First-principles data

[HSE06] beta-TaNO [P21/c], Sb substituting for N, 1 in 16: theoretical widest gap near the Fermi level = 1.454 eV, theoretical gap between filled and empty levels = 1.454 eV [measured: undoped TaNO (P21/c): band gap 2.5 eV (approximate value)]
[r2SCANh] silver tetracyanoborate (AgBC4N4) [P-43m], selenium-on-nitrogen substitution (Se(N)), 1 of 16 replaced (remark: doubtful: the cell isn't fully relaxed): theoretical widest gap near the Fermi level = 2.978 eV, theoretical gap between filled and empty levels = 0.000 eV, net spin moment of the cell = 1 μB, largest spin moment on one atom = 0.420 μB
[MN15-L] alpha-SnSe [Pnma]: theoretical widest gap near the Fermi level = 0.835 eV, theoretical gap between filled and empty levels = 0.835 eV [measured: band gap 0.9 eV (Pnma, indirect)]
[AM05] Sr3GeSe4 [Pmn2_1], neutral strontium-site vacancy (V(Sr)) (site 2 of 2), periodic cell with 32 atoms: theoretical widest gap near the Fermi level = 0.822 eV, theoretical gap between filled and empty levels = 0.822 eV